DFT results

Q: What does RPBE//r²SCAN+rVV10 give for the etch step *AuCl + *Cl → AuCl2(g) (the Au is an adatom, and takes Cl from the terrace) on (111) surface of gold carrying 5.2 Cl per nm² on the terrace (1.16 nm² cell) (remark: not checked against measurements; the open-shell product is less sure)?
A: The overall barrier (largest rise from any state to a later one, desorption included) is 1.14 eV.

Q: What does r²SCAN+rVV10 give for the etch step *Ti + *OH + HBr(g) → *Ti-Br + H2O(g) (HBr turning OH into H2O) on hydroxylated anatase TiO2(001) surface with 4.7 terminal OH per square nanometre (1.28 nm² cell) (remark: not checked against measurements; a barrierless path may exist; a better way to the gas may need less; a higher saddle may lie on the way; the saddle covers only a later part of the step)?
A: The overall barrier (largest rise from any state to a later one, desorption included) is 1.79 eV.

Task: estimate the RPBE on rescaled rev-vdW-DF2 geometries result for the inward C diffusion step at the NiSi(111) surface terminated by Ni and Si (axes b < a < c, 1.3 C atoms/nm², from its most stable site on the surface to that up to 2.15 Å deep) (remark: not checked against measurements; the saddle leads to a state with a displaced host atom).
Answer: overall barrier (without zero-point energy) 1.74 eV

Q: What does BEEF-vdW on rescaled rev-vdW-DF2 geometries give for outward migration of fluorine at the Mo(321) stepped surface (1.8 F atoms/nm², from its most stable site up to 2.15 Å deep to that on the surface) (remark: not checked against measurements; a host atom moved far off its site)?
A: The overall barrier (without zero-point energy) is 0.34 eV.

Task: estimate the RPBE on rescaled rev-vdW-DF2 geometries result for outward O diffusion at Si-terminated C54 TiSi2(111) (axes a < b < c, the most weakly bound atom of an adsorbed layer of 10.3 O atoms/nm² (7 per cell), with the others left on the surface, from its most stable site 2.15 to 4.3 Å deep to that up to 2.15 Å deep) (remark: not checked against measurements; the clean surface is partly reconstructed).
Answer: overall barrier (without zero-point energy) 0.15 eV

Task: estimate the HSE06-D3(BJ)//r²SCAN+rVV10 result for the etch step (*O)3HfF + HF(g) + H2O(g) → (*O)2HfF2···*OH + H2O(g) (HF adding across the Hf-O back bond, with H2O as the proton's relay; Hf in place of the reacting Si atom) on α-cristobalite SiO2(101) surface with 4.9 single silanols/nm² (1.63 nm² cell) (remark: r2SCAN+rVV10 missed its lab check on barriers; a better way to the gas may need less; no saddle was found).
Answer: overall barrier (largest rise from any state to a later one, desorption included) 0.82 eV

Q: What does ωB97M-V//r²SCAN+rVV10 give for the reaction Mg(C5H5)2(g) + H* → MgC5H5* + C5H6(g) (exchange with a surface group; the molecule's C atom bonds to the surface group's H atom, and the rest of the molecule stays on the surface) at a surface Ga atom on Al0.25Ga0.75N(0001):H (H on three top atoms in four, 1.04 nm² cell) (remark: not checked against measurements; a higher saddle may lie on the way; a lower path may exist; one random arrangement of the alloy; other bonds change too)?
A: The overall barrier (largest rise from any state to a later one, desorption included) is 1.84 eV.

Q: What does HSE06-D3(BJ)//r²SCAN+rVV10 with a ωB97M-V cluster correction give for the reaction N-SiH2(NEt2)* + H → N-SiH2* + HNEt2 (ligand's removal by a hydrogen atom; following N-H* + SiH2(NEt2)2 → N-SiH2(NEt2)* + HNEt2; the grafted Si is bonded to one NH of the surface) on β-Si3N4(0001) bearing 6.0 NH2 groups and 6.0 NH groups per nm² (1.50 nm² cell) (remark: not checked against measurements; includes a rearrangement after desorption; the saddle covers only part of the step)?
A: The overall barrier (largest rise from any state to a later one, desorption included) is 0.59 eV.

Q: What does r²SCAN+rVV10 give for the reaction O-H* + Ir(acac)3 → O-Ir(acac)2* + Hacac (first ligand exchange) on m-HfO2(-111) surface with mixed hydroxylation, 2.3 bridging and 2.3 terminal OH per nm² (1.31 nm² cell) (remark: this method missed its lab check on barriers)?
A: The overall barrier (largest rise from any state to a later one, desorption included) is 3.06 eV.

Task: estimate the RPBE on rescaled rev-vdW-DF2 geometries result for H out-diffusion at the Ir(111) surface (1.7 H atoms/nm², from its most stable site 2.15 to 4.3 Å deep to that up to 2.15 Å deep).
Answer: overall barrier (without zero-point energy) 0.44 eV

Task: estimate the r²SCAN+rVV10 on rescaled rev-vdW-DF2 geometries result for near-surface S migration away from the bulk at Al-terminated θ-CuAl2(001) (1.4 S atoms/nm², from its most stable site 2.15 to 5 Å deep to that on the surface) (remark: not checked against measurements).
Answer: overall barrier (without zero-point energy) 0.63 eV

Q: What does ωB97M-V//r²SCAN+rVV10 give for the etch step *Zn + *OH + HCl(g) → *Zn-Cl + H2O(g) (HCl turning OH into H2O) on hydroxylated wurtzite ZnO(0001), with 5.6 bridging OH per nm² (1.08 nm² cell) (remark: not checked against measurements; no saddle was found; the polar slab has an unscreened field)?
A: The overall barrier (largest rise from any state to a later one, desorption included) is 1.02 eV.

Task: estimate the r²SCAN+rVV10 on rescaled rev-vdW-DF2 geometries result for the inward O diffusion step at the CoAl(110) surface terminated by Al and Co (the most weakly bound atom of an adsorbed layer of 10.3 O atoms/nm² (7 per cell), with the others left on the surface, from its most stable site on the surface to that up to 2.15 Å deep) (remark: not checked against measurements; the slab may have a lower magnetic state; magnetic, but relaxed without spin).
Answer: overall barrier (without zero-point energy) 1.46 eV

Q: What does r²SCAN+rVV10 give for the reaction Si-H* + Hf(NEtMe)4 → Si-Hf(NEtMe)3* + HNEtMe (ligand exchange on a hydrogen-ended surface) on Si(111) with one H atom bonded to every first-layer Si atom (1.15 nm² cell) (remark: not checked against measurements)?
A: The overall barrier (largest rise from any state to a later one, desorption included) is 0.76 eV.

Task: estimate the HSE06-D3(BJ)//r²SCAN+rVV10 result for the reaction H(g) + H* → H2(g) (abstraction by a radical) at a surface Si atom on H-covered 4H-SiC(0001) (0.98 nm² cell) (remark: r2SCAN+rVV10 missed its lab check on barriers; no saddle was found).
Answer: overall barrier (largest rise from any state to a later one, desorption included) 0.05 eV

Task: estimate the RPBE//r²SCAN+rVV10 result for the reaction Si-H* + Ti(OiPr)4 → Si-Ti(OiPr)3* + iPrOH (ligand exchange on a hydrogen-ended surface) on H-terminated Si0.5Ge0.5(100)-(2×1) with one H per dimer atom (1.22 nm² cell) (remark: not checked against measurements; one random arrangement of the alloy).
Answer: overall barrier (largest rise from any state to a later one, desorption included) 1.76 eV

Q: What does r²SCAN+rVV10 on rescaled rev-vdW-DF2 geometries give for the inward O diffusion step at the NiAl(110) surface terminated by Al and Ni (the most weakly bound atom of an adsorbed layer of 10.0 O atoms/nm² (7 per cell), with the others left on the surface, from its most stable site up to 2.15 Å deep to that 2.15 to 4.3 Å deep) (remark: not checked against measurements)?
A: The overall barrier (without zero-point energy) is 1.60 eV.

Q: What does BEEF-vdW on rescaled rev-vdW-DF2 geometries give for H migration toward the Si-terminated (111) face of CoSi2 from below (the most weakly bound atom of an adsorbed layer of 10.1 H atoms/nm² (5 per cell), with the others left on the surface, from its most stable site 2.58 to 5.16 Å deep to that up to 2.58 Å deep) (remark: not checked against measurements; the thin clean slab is slightly more stable with its upper planes slid)?
A: The overall barrier (without zero-point energy) is 0.24 eV.

Q: What does HSE06-D3(BJ)//r²SCAN+rVV10 give for the etch step *Zr + *OH + HF(g) → *Zr-F + H2O(g) (HF turning OH into H2O; once the site has reacted with 1 HF) on unmodified (-111) face of monoclinic-phase ZrO2 (1.33 nm² cell) (remark: not checked against measurements; no saddle was found; the barrier from the intact adsorbed state is unknown)?
A: The overall barrier (largest rise from any state to a later one, desorption included) is 0.86 eV.

Task: estimate the RPBE on rescaled rev-vdW-DF2 geometries result for inward diffusion of B at the Ru/Si-terminated CsCl-type RuSi(110) surface (1.4 B atoms/nm², from its most stable site up to 2.15 Å deep to that 2.15 to 4.3 Å deep) (remark: not checked against measurements; a host atom moved far off its site).
Answer: overall barrier (without zero-point energy) 2.77 eV

Q: What does RPBE on rescaled rev-vdW-DF2 geometries give for inward diffusion of O at the Si-terminated MnP-type RhSi(011) surface (axes b < a < c, 1.3 O atoms/nm², from its most stable site up to 2.15 Å deep to that 2.15 to 4.3 Å deep) (remark: not checked against measurements)?
A: The overall barrier (without zero-point energy) is 0.36 eV.

Q: What does rev-vdW-DF2 give for inward hopping of H at the Si termination of IrSi(011) (axes b < a < c, the most weakly bound atom of an adsorbed layer of 10.2 H atoms/nm² (8 per cell), with the others left on the surface, from its most stable site up to 2.15 Å deep to that 2.15 to 4.3 Å deep) (remark: not checked against measurements; a whole plane shifted sideways, so it may depend on the slab's size)?
A: The overall barrier (without zero-point energy) is 0.47 eV, the zero-point correction to the barrier is 0.03 eV and the rate prefactor (300 °C) is 8.1e+12 s⁻¹.

Q: What does BEEF-vdW on rescaled rev-vdW-DF2 geometries give for outward diffusive transport of N at the mixed Al–Ir termination of IrAl(110) (2.0 N atoms/nm², from its most stable site 2.15 to 4.3 Å deep to that up to 2.15 Å deep) (remark: not checked against measurements; a whole plane shifted sideways, so it may depend on the slab's size)?
A: The overall barrier (without zero-point energy) is 0.31 eV.

Q: What does ωB97M-V//r²SCAN+rVV10 give for the ligand transfer F* + HI → I* + HF, which hands I to a top Ga atom (originally bonded to 3 F and 2 O) on fluorinated β-Ga2O3(010), with 11.6 F per nm² (1.37 nm² cell) (remark: r2SCAN+rVV10 missed its lab check on barriers; a higher saddle may lie on the way; the ligand ends on another atom; the saddle covers only a later part of the step; the saddle may be that of another motion; the surface is metastable, as it has a lower form)?
A: The overall barrier (largest rise from any state to a later one, desorption included) is 0.69 eV.

Task: estimate the RPBE//r²SCAN+rVV10 result for the ligand transfer F* + Zn(CH3)2 → CH3* + ZnF(CH3), which hands CH3 to a top Al atom (originally bonded to 3 O and 3 F) on fluorinated α-Al2O3(0001), with 15.3 F per nm² (1.37 nm² cell) (remark: r2SCAN+rVV10 missed its lab check on barriers; a surface atom is also pulled from its site; the product has a lower form).
Answer: overall barrier (largest rise from any state to a later one, desorption included) 2.21 eV

Q: What does RPBE on rescaled rev-vdW-DF2 geometries give for F migration toward the Si-terminated (10-12) face of TaSi2 from below (1.0 F atoms/nm², from its most stable site up to 2.15 Å deep to that on the surface) (remark: not checked against measurements; a host atom moved far off its site)?
A: The overall barrier (without zero-point energy) is 0.15 eV.

Q: What does r²SCAN+rVV10 on rescaled rev-vdW-DF2 geometries give for hydrogen ingress at the stepped (10-15) face of ruthenium (1.0 H atoms/nm², from its most stable site on the surface to that up to 2.15 Å deep)?
A: The overall barrier (without zero-point energy) is 1.32 eV.

Q: What does RPBE on rescaled rev-vdW-DF2 geometries give for outward diffusion of F at the Si-terminated Mo3Si(110) surface (1.5 F atoms/nm², from its most stable site 2.15 to 4.3 Å deep to that up to 2.15 Å deep) (remark: not checked against measurements)?
A: The overall barrier (without zero-point energy) is 0.47 eV.

Q: What does ωB97M-V//r²SCAN+rVV10 give for the etch step *In + *OH + HCl(g) → *In-Cl + H2O(g) (HCl turning OH into H2O, with its Cl going to In) on amorphous InGaZnO4 surface bearing 6.9 OH per square nanometre (1.16 nm² cell) (remark: not checked against measurements; no saddle was found; one patch of a glass that a learned potential made; the barrier from the intact adsorbed state is unknown; the surface is metastable, as it has a lower form)?
A: The overall barrier (largest rise from any state to a later one, desorption included) is 0.40 eV.

Task: estimate the r²SCAN+rVV10 result for the etch step *Rh + *F → RhF(g) (the Rh is an adatom, and takes F from the terrace) on Rh(111) with 1.0 F per nm² on its terrace (0.99 nm² cell) (remark: not checked against measurements; its electronic state is in doubt; r2SCAN+rVV10's magnetism here may be an artefact; the open-shell product is less sure; the saddle may be that of another motion).
Answer: overall barrier (largest rise from any state to a later one, desorption included) 3.91 eV

Task: estimate the BEEF-vdW on rescaled rev-vdW-DF2 geometries result for outward diffusive transport of S at the mixed Al–Sc termination of Al3Sc(111) (1.1 S atoms/nm², from its most stable site 2.15 to 4.3 Å deep to that up to 2.15 Å deep) (remark: not checked against measurements; metastable, as a structure with a displaced host atom lies over 1 eV lower; the saddle leads to a state with a displaced host atom).
Answer: overall barrier (without zero-point energy) 0.24 eV

Task: estimate the RPBE//r²SCAN+rVV10 result for the etch step (*Ge)2(*GeF)GeF → the surface without it + GeF2(g) (GeF2 leaving, with its neighbour's F; once the site has reacted with 1 F2) on clean Ge(100) p(2×2) with asymmetric dimers (1.28 nm² cell) (remark: r2SCAN+rVV10 missed its lab check on barriers; a lower path may exist; for the first to leave a perfect terrace; it's only for a move to another site; the saddle may be that of another motion).
Answer: overall barrier (largest rise from any state to a later one, desorption included) 1.97 eV